## monoclinic Al2GaIn2As5 in #8, Pb_In center (site 2 of 2), 1-in-6 replacement
hybrid DFT (HSE06) results
remark: doubtful
net μ_spin per cell: 0.500 Bohr magnetons
largest single-site spin moment (m_max): 0.053 Bohr magnetons

## orthorhombic SrH4O3 in #26, Y_Sr center, 1-in-4 replacement
DFT (LDA) results
remark: doubtful
net μ_spin per cell: 0.001 Bohr magnetons
largest single-site spin moment (m_max): 0.000 Bohr magnetons

## trigonal W4S3Se4Te in #156, Bi_Se center (site 3 of 4), 1-in-12 replacement
rev-vdW-DF2 results
remark: doubtful: the moment doesn't fit the electron count, so bands are partly filled on this k-mesh
net μ_spin per cell: 0.625 Bohr magnetons
largest single-site spin moment (m_max): 0.100 Bohr magnetons

## tetragonal Ge5SiN8 in #82, neutral V_Ge center (site 1 of 2), 28-site supercell
DFT (PBE) results
net μ_spin per cell: 4 Bohr magnetons
largest single-site spin moment (m_max): 0.770 Bohr magnetons

## TiWCN in P3m1, Zr substituting for Ti, 25% Zr
DFT (LDA) results
remark: doubtful
net μ_spin per cell: 0.000 Bohr magnetons

## Hf3Ti3N4O6 in Amm2, P substituting for O (next to 1 Hf and 2 Ti), 1 in 18
DFT (r2SCAN) results
net μ_spin per cell: 1 Bohr magnetons
largest single-site spin moment (m_max): 0.291 Bohr magnetons

## trigonal TiZrS4 in #164, Nb_Zr center, 1-in-4 replacement
optB88-vdW results
remark: doubtful
net μ_spin per cell: 0.096 Bohr magnetons
largest single-site spin moment (m_max): 0.041 Bohr magnetons

## trigonal Al2GaN3 in #156, Sn_Al center (site 2 of 2), 1-in-8 replacement
DFT (PBE) results
remark: doubtful
net μ_spin per cell: 0.428 Bohr magnetons
largest single-site spin moment (m_max): 0.032 Bohr magnetons